tetragonal LaOBr(001) on a cubic FeCo(110) substrate; r2SCAN+rVV10 (remark: this method missed its lab check); film material's bulk k-value (static, out-of-plane) 11.1; bulk electronic dielectric constant of the film material normal to the interface 4.27
tetragonal LaOCl(001) on a hexagonal MoN(10-10) substrate; r2SCAN+rVV10 (remark: this method missed its lab check); film material's bulk k-value (static, out-of-plane) 10.5; bulk electronic dielectric constant of the film material normal to the interface 3.95
hexagonal BN(0001) on a single-layer GaSe substrate; r2SCAN+rVV10 (remark: this method missed its lab check); film material's bulk k-value (static, out-of-plane) 3.34; bulk electronic dielectric constant of the film material normal to the interface 2.77
orthorhombic LaLuO3(100) on a hexagonal WN(10-12) substrate; r2SCAN+rVV10 (remark: this method missed its lab check); film material's bulk k-value (static, out-of-plane) 25.0; bulk electronic dielectric constant of the film material normal to the interface 4.44
orthorhombic SrZrO3(001) on a cubic NiAl(110) substrate; r2SCAN+rVV10 (remark: this method missed its lab check); film material's bulk k-value (static, out-of-plane) 31.2; bulk electronic dielectric constant of the film material normal to the interface 4.29
cubic La2O3(110) on a body-centered cubic Mo(110) substrate; r2SCAN+rVV10 (remark: this method missed its lab check); film material's bulk k-value (static, out-of-plane) 16.6; bulk electronic dielectric constant of the film material normal to the interface 4.03
P41212 TeO2(101) on Fm-3m ZrN(100); r2SCAN+rVV10 (remark: this method missed its lab check); film material's bulk k-value (static, out-of-plane) 21.9; bulk electronic dielectric constant of the film material normal to the interface 5.22
tetragonal LaOF(001) on a tetragonal Mo2N(001) substrate; r2SCAN+rVV10 (remark: this method missed its lab check); film material's bulk k-value (static, out-of-plane) 10.7; bulk electronic dielectric constant of the film material normal to the interface 3.15